First-principles data

| Compound | Space group | Case | Method | Remark | Result |
|---|---|---|---|---|---|
| gas-phase dissociation ZnEt(NMe2)⁻ → ZnEt + NMe2⁻ | - | - | ωB97M-V//ωB97X-D3(BJ) | not checked against measurements; the ion is at best metastable | dissociation energy at 0 K 2.14 eV |
| the reaction CH3CH2CH2CH3* → CH3CH2CH2CH2* + H* on N/Ti-terminated TiN(100) | - | - | harmonic transition-state theory on optB88-vdW//rev-vdW-DF2 | the same calculation in rev-vdW-DF2 missed its lab check on barriers | log10 of the forward rate constant in s⁻¹ (200 °C) -3.7; log10 of the forward rate constant in s⁻¹ (300 °C) -1.0; log10 of the forward rate constant in s⁻¹ (400 °C) 0.8; log10 of the backward rate constant in s⁻¹ (300 °C, per site at unit coverages) 7.3; log10 of the reaction probability per collision from the gas (300 °C) -12.1 |
| 4H-SiC:P (P63mc, [P] = 1.3×10²¹ cm⁻³, 2.78% of C sites) | - | periodic neutral impurity centers of 3m symmetry, hexagonal site with a first shell of 4 Si, pristine r2SCAN lattice vectors, non-SOC calculation | HSE06 on r2SCAN geometries | not checked against measurements; another form is close in energy, and other methods may prefer it | shift of the valence band edge on doping (aligned at the host's cores) 0.014 eV; spectral weight kept by the valence band edge 96 %; share of the valence band edge on P 5.5 %; shift of the conduction band edge on doping (aligned at the host's cores) -0.164 eV; spectral weight kept by the conduction band edge 98 %; share of the conduction band edge on P 2.8 % |
| alpha-gallium mononitride | - | iron incorporated on the gallium sublattice, charge state 0, 5 unpaired spins | PBEsol | - | on-site force constant of Fe (softest direction) 16.1 eV/Å²; on-site force constant of Fe (intermediate direction) 16.5 eV/Å²; on-site force constant of Fe (stiffest direction) 16.5 eV/Å² |
| Ca-Hf co-doped h-BN-like GaN (8.33% Ca, 8.33% Hf of cation sites), constrained to be planar | - | relaxed lattice parameters and positions (zero stress), one Ga40Ca4Hf4N48 SQS, no configurational averaging | HSE06 on r2SCAN+rVV10 geometries | not checked against measurements | highest filled level relative to the wurtzite phase's (aligned at the anions) 0.49 eV; lowest empty level relative to the wurtzite phase's (aligned at the anions) -0.05 eV |
| reaction Ru(MeCp)2(g) + 5 chd(g) → Ru(s) + 5 C6H6(g) + 6 C2H4(g) | - | chd: 1,3-cyclohexadiene | CCSD(T) with measured sublimation enthalpies | - | reaction enthalpy at 298 K 0.54 eV |
| the gas-phase dissociative electron attachment e⁻ + AlMe(OSiH3) → Al(OSiH3) + CH3⁻ | - | - | r2SCAN-D4//ωB97X-D3(BJ) | not checked against measurements | thermochemical threshold energy at 0 K 1.64 eV |
| antipolar o-Hf0.5Zr0.5O2 (Pbca) with 3.12% Co cation substitution compensated by 1.56% vacancies on the O sublattice | - | relaxed lattice parameters and positions (zero stress), one Zr16Hf15CoO63 SQS, no configurational averaging | HSE06 on r2SCAN+rVV10 geometries | not checked against measurements | calculated band gap (counting any defect levels) 4.42 eV |
| amorphous In-Ga oxide (In:Ga = 1:1) | - | In atom (bonded to 5 O at 2.05 to 2.20 Å), defect-free, quenched sample 2 | r2SCAN | such values missed their lab check, which had only other elements; a learned potential made the glass | quadrupole coupling C_Q of ¹¹⁵In -144 MHz; field-gradient asymmetry η 0.61 |
| clean InP(001)-2×4 with mixed dimers | - | reaction Zn(C2H5)2(g) → ZnC2H5* + C2H5* (dissociative adsorption; ZnC2H5 goes to the P atom and C2H5 to the In atom) at the two atoms of one dimer (bare In and bare P), 2.77 nm² cell | r2SCAN+rVV10 | - | length of the new Zn-P bond in the product 2.22 Å; length of the new C-In bond in the product 2.19 Å |
| Al(Me-amd)I2 adsorbed on Al/Sc-terminated Al3Sc(111) | - | Me-amd: N,N'-dimethylacetamidinate | r2SCAN+rVV10//rev-vdW-DF2 | the same calculation in rev-vdW-DF2 missed its lab check; an adsorbate has partly split; some starts fell apart, so it may be short-lived | adsorption energy (negative if bound) -2.07 eV; formation energy (against Al(s), CH4(g), NH3(g), HI(g) and H2(g)) -0.45 eV |
| otherwise H-terminated 4H-SiC(0001) with bilayer steps | - | reaction Cl* + H* → HCl(g) (recombinative desorption) at an atom of a step's edge and a top atom bonded to it (C-Cl and Si-H), lateral cell area of 2.62 nm² | r2SCAN+rVV10 | other bonds change too; the surface rearranged as it relaxed | zero-point correction to the reaction energy (to the separated products) -0.10 eV |
| gas-phase oxidative addition Ru(PhEt) + CH3CH2I → Ru(C2H5)(PhEt)I | - | PhEt: ethylbenzene | r2SCAN-D4//ωB97X-D3(BJ) (ωB97X-V for some structures) | the same calculation in ωB97M-V missed its lab check on transition metals' reaction enthalpies | reaction enthalpy at 298 K -323.2 kJ/mol |
| Tl2Pt3 | P63/mmc, no. 194 | structure optimized with r2SCAN | LAK | - | ballistic conductance per area (across the (0001) plane) 0.0923 ×10¹⁵ S/m²; ballistic conductance per area (across the (10-10) plane) 0.107 ×10¹⁵ S/m²; ballistic conductance per area (across the (11-20) plane) 0.110 ×10¹⁵ S/m²; ballistic conductance per area (across the (10-11) plane) 0.113 ×10¹⁵ S/m² |
| O vacancy with added F near the amorphous Al2O3/amorphous InGaZnO4 interface | - | within non-crystalline InGaZnO4, 6.4 Å from interface no. 1 | HISS | one site in one model; the defect moves or rebonds away from this site; a lower structure may be missing; not checked against measurements | passivation reaction energy (negative if exothermic) exchanging atoms with F2 molecules (Fermi level at mid-gap of amorphous InGaZnO4) -2.33 eV; passivation reaction energy (negative if exothermic) from HF, releasing 1/2 H2 (Fermi level at mid-gap of amorphous InGaZnO4) 0.71 eV |
| loss of one H atom from adsorbed CH3NHCHCH to the Co/Si-terminated CoSi(100) surface, leaving CH3NCHCH* and H* | - | - | RPBE//rev-vdW-DF2 | - | activation barrier from the adsorbed reactant 0.95 eV |
| pyridine adsorbed on hydroxylated β-Ga2O3(010), with 5.8 terminal OH and 5.8 bridging OH per nm² | - | adsorbed without dissociation, 0.73/nm² | r2SCAN+rVV10 | - | deformation energy of the surface 0.46 eV; deformation energy of the adsorbate 0.02 eV; interaction energy of the deformed adsorbate and surface -1.87 eV; nonlocal dispersion term of the adsorption energy -0.42 eV |
| short-circuited RuAl(110)/Hf0.5Zr0.5O2(001)/RuAl(110) capacitor with a ferroelectric Pca2_1 film | - | ferroelectric: ordered alloy, 8 cation layers, single domain, electrodes: CsCl-type RuAl strained to the ferroelectric, interfaces: abrupt, polarization reference: cubic fluorite | PBEsol on r2SCAN+rVV10 geometries | not checked against measurements | out-of-plane electric field in the film (negative if it opposes the polarization) -0.7 MV/cm |
| TaN(100) (cubic, clean, distorted) | - | F atom (bonded to Mo, and to Ta of the surface; one of 4 alike) of intact adsorbed MoF6, adsorbed at an areal density of 0.65/nm² | RPBE ΔSCF on r2SCAN+rVV10 geometries | not checked against measurements; the thin slab distorts; the surface is metastable, as it has a lower form; the slab is probably too thin, so it may be 0.4 eV off; at best metastable, as a reacted form is lower | core-level F 1s binding-energy shift (relative to F bonded to Mo in gaseous MoF6, after adding the adsorbate-free surface's work function) -4.92 eV |
| CrSi2-type niobium digermanide | - | structure optimized with r2SCAN | r2SCAN + Boltzmann transport with a constant mean free path | this method missed its lab check | ordinary weak-field Hall coefficient at 295 K (negative if electron-like) (field along a) 2.99 ×10⁻¹⁰ m³/C; ordinary weak-field Hall coefficient at 295 K (negative if electron-like) (field along c) 1.85 ×10⁻¹⁰ m³/C; ordinary weak-field Hall coefficient at 295 K (negative if electron-like) (averaged over directions) 2.61 ×10⁻¹⁰ m³/C |
| the reaction Mo((CH3)3CN)2(N(CH3)2)2* + O* → Mo(CH3C(CH2)(CH3)N)((CH3)3CN)(N(CH3)2)2* + OH* on Mo(321) | - | - | RPBE//rev-vdW-DF2 | this method puts whole depositions too far uphill | reaction energy (each species adsorbed separately) -0.05 eV |
| an N dangling bond (backed by two Si) with added H near the interface of Si2N2O on Si(001) | - | 4.7 Å into the amorphous Si2N2O from interface 2 | HSE06 | one site in one model; a lower structure may be missing; not checked against measurements | passivation reaction energy (negative if exothermic) exchanging atoms with H2 molecules (Fermi level at mid-gap of Si) -1.97 eV |
| the gas-phase reaction Cu(dmamp)2 → Cu(dmamp) + dmamp | - | dmamp: 1-dimethylamino-2-methyl-2-propoxo | PBE0-D3(BJ) | not checked against measurements | bond dissociation enthalpy at 298 K 349.9 kJ/mol; reaction entropy at 298 K and 1 bar 230 J/(mol K) |
| gaseous CuF(dmap) | - | name: (1-dimethylamino-2-propoxo)fluorocopper | ωB97M-V//ωB97X-D3(BJ) | not checked against measurements | vertical ionization energy 8.85 eV; adiabatic electron affinity 1.82 eV |
| SiF3CH3* → SiF2CH3* + F* on Ir(111) | - | - | harmonic transition-state theory on RPBE//rev-vdW-DF2 | the reactant is unbound in this method, so this means little | log10 of the forward rate constant in s⁻¹ (200 °C) -4.0; log10 of the forward rate constant in s⁻¹ (300 °C) -1.2; log10 of the forward rate constant in s⁻¹ (400 °C) 0.8 |
| clean Ge(001)-2×1 with −3.0% in-plane biaxial strain | - | reaction PH3(g) → PH2* + H* (dissociative adsorption) at the two atoms of one dimer (bare Ge and bare Ge), lateral cell area of 2.41 nm² | r2SCAN+rVV10 | not checked against measurements | adsorption energy before reaction (negative if bound) -1.05 eV; reaction energy (from the separated reactants to the product) -1.54 eV |
| a-Si3N4 surface bearing 4.3 NH2 groups and 4.3 NH groups per nm² | - | inhibitor layer of benzaldehyde (bound by benzaldehyde + H* → C7H7O*), slab cell with a surface area of 1.16 nm² | rev-vdW-DF2//r2SCAN+rVV10 | r2SCAN+rVV10 missed its lab check on layers' densities and losses; one patch of a glass that a learned potential made; the slab has a lower form; this layer may not form | saturation coverage (until sites run out or further molecules gain over 0.5 eV less than the first) 4.3 molecules per nm² |
| polar orthorhombic (Pca21) HfO2 with Ce on 6.25% of the cation sites | - | (001)-oriented film at -1% epitaxial strain, biaxial, one Hf30Ce2O64 special quasirandom structure, uniform switching in which polar layers become spacers and vice versa | r2SCAN | not checked against measurements | switching barrier 74.6 meV per formula unit; energy of the reversed state relative to the start, with the dopants left in place 0.0 meV per formula unit; spontaneous polarization (half the charge switched along c) 52.7 μC/cm² |
| extra Mo atom in organosilicate low-k glass (SiCOH) with one methyl group bonded to each Si | - | charge state 0, averaged over the lowest-energy site in each cell | DD-PBE0 on r2SCAN geometries | not checked against measurements; the glass is a bond-switching model | solution energy (against a free Mo atom) -0.55 eV |
| glassy Zn2SiO4 | - | reaction Si-O + HF → Si-F + H-O of one molecule with one Si-O bond, scission of one typical 1.63 Å bond, first shell of attacked Si: 4 O, of departing O: 1 Si + 2 Zn, O-centered angles involving this bond 122° and 129° | r2SCAN+rVV10 | a learned potential made the glass; other bonds change too; the molecule is no longer intact at the start | zero-point correction to the energy of the molecule beside the bond before it reacts (relative to the free gas and the empty glass) 0.12 eV |
| amorphous Ga-Zn-O with Ga:Zn = 1:1 | - | Zn atom (bonded to 4 O; 3.71 Å from the defect) at an O vacancy (charge +2; the missing O was bonded to 2 Ga and 2 Zn; nearest metals Ga at 2.5 Å, Zn at 2.6 Å, Zn at 3.0 Å, Ga at 3.1 Å and Zn at 3.1 Å) | r2SCAN | such values missed their lab check; a learned potential made the glass | quadrupole coupling C_Q of ⁶⁷Zn -16.4 MHz; field-gradient asymmetry η 0.53 |
| cassiterite (tin(IV) oxide) | - | silicon incorporated on the tin sublattice, each chemical potential set to the energy per atom of the pure element | rev-vdW-DF2 with HSE06 band edges | not checked against measurements | formation energy with Fermi level in mid gap -2.07 eV; most stable charge with Fermi level in mid gap 0.00 e |